Crystal; Symmetry; Case; Theory; Remark; Result; lab value
PtZr2HfTe8; P3m1, #156; Se substituting for Te (SeTe) (site 3 of 8), substituted fraction x = 1/32; GAM; -; density of states within about 0.4 eV of the Fermi energy 0.282 states/eV per atom; -
Hf6PtBi; Pm-3; neutral Bi vacancy, 32-atom cell; revTPSS; -; density of states within about 0.4 eV of the Fermi energy 0.972 states/eV per atom; -
CuMgSb; Pnma, #62; Pd substituting for Cu (PdCu), substituted fraction x = 1/8; HSE06; -; density of states within about 0.4 eV of the Fermi energy 0.146 states/eV per atom; -
Cu4Te2S; P21/m, #11; neutral Cu vacancy defect (VCu) (site 2 of 3), 28-atom supercell; SG4; -; density of states within about 0.4 eV of the Fermi energy 0.511 states/eV per atom; -
Bi4InSe7; P-3m1, #164; neutral Bi vacancy defect (VBi) (site 1 of 2), 36-atom supercell; r2SCAN+D3(BJ); doubtful: the average over energy may be far from the value at the Fermi level itself, and can even change the other way; density of states within about 0.4 eV of the Fermi energy 0.093 states/eV per atom; -
ZrHf3C2N2; R3m, #160; B substituting for C (BC) (next to 3 Hf and 3 Zr), substituted fraction x = 1/8; GAM; -; density of states within about 0.4 eV of the Fermi energy 0.230 states/eV per atom; -
Ni3Co3Si4; Pmm2, #25; -; HSE06; -; "density of states within about 0.4 eV of the Fermi energy 0.244 states/eV per atom; spin polarisation near the Fermi level -5.88 %; maximum local spin moment 1.759 Bohr magnetons"; -
Fe5Ge3; C2/c, #15; -; r2SCAN; -; "density of states within about 0.4 eV of the Fermi energy 0.525 states/eV per atom; spin polarisation near the Fermi level -37.88 %; maximum local spin moment 2.708 Bohr magnetons"; Fe5Ge3 (B8_2, P63/mmc): ordered moment = 2.4 μB (for Fe, 0 K, 2c site)
ThAsS; P4/nmm, #129; -; SG4; doubtful; density of states within about 0.4 eV of the Fermi energy 0.407 states/eV per atom; -
Al2U3Si3; I4cm, #108; Nb substituting for U (NbU) (10-fold site), substituted fraction x = 1/12; AM05; -; density of states within about 0.4 eV of the Fermi energy 1.609 states/eV per atom; -
Ni3Mg2B; R-3m, #166; neutral Ni-on-Mg antisite (NiMg), 24-atom supercell; LDA; -; density of states within about 0.4 eV of the Fermi energy 0.602 states/eV per atom; -
MoWNbSe6; Cm, #8; -; rVV10; -; density of states within about 0.4 eV of the Fermi energy 0.412 states/eV per atom; -
Ti6MoCu; I4/mmm; -; LDA; -; density of states within about 0.4 eV of the Fermi energy 1.289 states/eV per atom; -
Zr2RuOsFe2Sn2; P-42m; -; AM05; -; density of states within about 0.4 eV of the Fermi energy 0.385 states/eV per atom; -
InTi4MgC2; P-6m2, #187; Pb substituting for Mg (PbMg), substituted fraction x = 1/4; HSE06; -; density of states within about 0.4 eV of the Fermi energy 0.329 states/eV per atom; -
Mg5Sr; P4/mmm, #123; neutral Mg vacancy defect (VMg) (site 2 of 3), 54-atom supercell; r2SCAN; -; density of states within about 0.4 eV of the Fermi energy 0.471 states/eV per atom; -